Simulation summary

r²SCAN run on NiPt in P-6m2 finished: CIE 1976 lightness = 87, CIELAB a* = 1, CIELAB b* (+ yellow, − blue) = 5, chroma C* = 5
r²SCAN run on S1 Tc1 Te1 in F4̄3m finished: plasma frequency = 0.38 eV, root-mean-square Fermi velocity = 2.25 ×10⁵ m/s, ρλ = 791 ×10⁻¹⁶ Ω m²
r²SCAN run on Au5 Ga2 Ge2 in C2/m finished: electric field gradient V_zz at Ga = -4.26 ×10²¹ V/m², asymmetry parameter η of the Ga EFG tensor = 0.16, Ga quadrupolar coupling constant C_Q (absolute value) = 17.6 MHz, highest zero-field quadrupole resonance frequency of the Ga nuclei = 8.83 MHz, electric field gradient V_zz at Ge = -5.75 ×10²¹ V/m², asymmetry parameter η of the Ge EFG tensor = 0.12
r2SCAN+rVV10 run on Cd1 Cl6 Tb1 Tl1 in P3̄1c finished: effective hole mass parallel to the ab plane = 1.9 m0, hole effective mass along c = 0.89 m0
r2SCAN shifted to the HSE06 gap run on Ba3 Cu2 Hg1 O6 in P4/mmm finished: theoretical absorption onset relative to the band gap = 0.94 eV, photon energy hν at the 10 per micron onset of direct absorption = 2.73 eV, direct optical absorption coefficient α at λ = 589 nm = 0.00 per μm, maximum theoretical PV efficiency for a 0.5-micrometer-thick absorber (direct absorption only) = 5.2 %
r²SCAN run on BiBO3 in P21/c finished: elastic stiffness C44 = 66.5 GPa, elastic stiffness C55 = 28.8 GPa, elastic stiffness C66 = 33.9 GPa, elastic stiffness C15 = -10.4 GPa, elastic stiffness C25 = -8.5 GPa, elastic stiffness C35 = -2.4 GPa
r2SCAN+rVV10 run on C₁₆H₁₃ClOS in Cc finished: electric field gradient V_zz at O = -17.2 ×10²¹ V/m², asymmetry parameter η of the O EFG tensor = 0.13, O quadrupolar coupling constant C_Q (absolute value) = 10.7 MHz, highest zero-field quadrupole resonance frequency of the O nuclei = 3.19 MHz, electric field gradient V_zz at S = -22.0 ×10²¹ V/m², asymmetry parameter η of the S EFG tensor = 0.81
r2SCAN+rVV10 run on Au3 Bi2 K3 in R3̄m finished: energy above the convex hull = 0.0 meV per atom, E_coh = 2.82 eV/atom, calculated density = 7.78 g/cm³, formation energy E_f calculated with spin–orbit coupling (SOC) = -0.379 eV/atom
r2SCAN+rVV10 run on rock-salt lutetium bismuthide in Fm3̄m finished: Lu 5d orbital occupancy per atom = 2.0, Lu 4f orbital occupancy per atom = 14, band center ε_4f − E_F of occupied Lu states = -5.85 eV, Bi 6s orbital occupancy per atom = 1.6, band center ε_6s − E_F of occupied Bi states = -11.13 eV, Bi 6p orbital occupancy per atom = 3.9
r2SCAN+U run on As2 Ba1 O10 V2 in Cc finished: b-axis electron effective mass = 5.2 m0, electron mass 16° off the a-axis = 11 m0, effective electron mass at 16° to the ab-plane normal = 18 m0
r²SCAN run on Sr2Cu6Ge2P3 in I4/mmm finished: CIE 1976 lightness = 68, CIELAB a* = 0.00, CIELAB b* (+ yellow, − blue) = -1, chroma C* = 1
r²SCAN run on Na2Al2SiS6 in Cc finished: average Bader charge of Na = 0.87 e, average Bader charge of Al = 2.35 e, average Bader charge of Si = 2.72 e, average Bader charge of S = -1.53 e
r2SCAN+rVV10 run on Ga1 Ge1 Se3 in P3̄1m finished: average Bader charge of Ga = 1.09 e, average Bader charge of Ge = 0.74 e, average Bader charge of Se = -0.61 e
r2SCAN+rVV10 run on Cl6 Ir1 Li1 Rb2 in P3̄m1 finished: effective hole mass parallel to the ab plane = 3.7 m0, hole effective mass along c = 2.4 m0
r²SCAN run on Ca1 Si4 Y1 in I4̄m2 finished: plasma frequency = 4.58 eV, root-mean-square Fermi velocity = 7.01 ×10⁵ m/s, ρλ = 18.3 ×10⁻¹⁶ Ω m², min. plasma freq. = 2.98 eV, largest principal value of ω_p = 5.20 eV, product of bulk resistivity and mean free path (ρ_0λ) along the optimal axis = 15.5 ×10⁻¹⁶ Ω m²
r²SCAN run on Hf1 O6 Sr2 Y1 in P2₁/c finished: resistivity–mean free path product along the worst axis = 58.3 ×10⁻¹⁶ Ω m², spin polarization of the current = -100 %
r²SCAN run on Al1 La2 Pd2 in C2/c finished: average Bader volume per La atom = 23.4 Å3, average Bader volume per Pd atom = 25.3 Å3, average Bader volume per Al atom = 18.8 Å3
r²SCAN run on La2Pt4Zn3Sn in P-4m2 finished: average Bader charge of La = 1.70 e, average Bader charge of Pt = -1.21 e, average Bader charge of Zn = 0.33 e, average Bader charge of Sn = 0.47 e
r2SCAN+rVV10 run on Cs3 Er2 Pm1 S6 in C2/m finished: E_f = -2.16 eV/atom
r²SCAN run on Sc4RhCu2Al in R-3m finished: resistivity–mean free path product along the worst axis = 21.4 ×10⁻¹⁶ Ω m²
r²SCAN run on Sc3Ag in Imma finished: CIE 1976 lightness = 75, CIELAB a* = 3, CIELAB b* (+ yellow, − blue) = 4, chroma C* = 5
r²SCAN run on Cu5 Mg1 in P6̄2m finished: real dielectric function ε_1(633 nm) = -16, imaginary part of the dielectric function at 633 nm = 8.2
r²SCAN run on O8 Pd1 Sn2 Sr2 in C2/m finished: O 2p orbital occupancy per atom = 5.0, DOS-weighted average of E − E_VBM over occupied O 2p states = -2.15 eV
r²SCAN run on Cl1 Cu2 O8 Pb2 Ru1 Sr2 in P4/mmm finished: magnetic moment = 0.00 μB/atom